{"formula": "bare CoSi2(111), ending in a Si-Co-Si trilayer", "case": "recoil ejection of Si from the surface, kick along the outward normal to the Si atom, which has 3 Si-Si and 3 Si-Co bonds to the surface and is outermost, 1.10 nm² cell at 0 K", "xc": "r2SCAN molecular dynamics", "remark": "not checked against measurements", "estimated kinetic energy remaining in the outward motion of Si once free of the surface, given a recoil of 6.962 eV [eV]": 0.16, "estimated kinetic energy remaining in the outward motion of Si once free of the surface, given a recoil of 8.96 eV [eV]": 2.40}